First-principles data

Task: estimate the BLYP result for CdInSbS (R3m, #160).
Answer: lowest Γ-point phonon frequency excluding acoustic modes (imaginary reported as negative) 38.80 1/cm

Q: What does DFT (r2SCAN) give for ScAgSe2 (P3m1, #156)?
A: The single-crystal elastic constant C13 is 48.99 GPa, the single-crystal elastic constant C33 is 106.2 GPa, the single-crystal elastic constant C44 is 8.69 GPa, the polycrystalline Poisson's ratio ν (Hill average) is 0.378, the polycrystalline longitudinal elastic wave velocity v_l is 3.979 km s⁻¹ and the polycrystalline transverse sound velocity is 1.760 km s⁻¹.

Task: estimate the DFT-LDA result for MoPt4S6Se4 (P3m1, #156).
Answer: N(E) within ~0.4 eV of E_F 0.280 states/eV per atom

Q: What does SevenNet-l3i5 (machine-learned potential) give for Be2HgSSe2 (Cmc21, #36)?
A: The cell volume per atom is 20 Å3/atom.